When AgAlCo (space group R3m) is calculated with PBE (remark: doubtful), the lattice constant c is 18.97 Å.
When O6SnSr2Ti (space group I4/m) (uniaxially strained by +0.8% along [100]) is calculated with r2SCANh, the calculated band gap is 4.41 eV.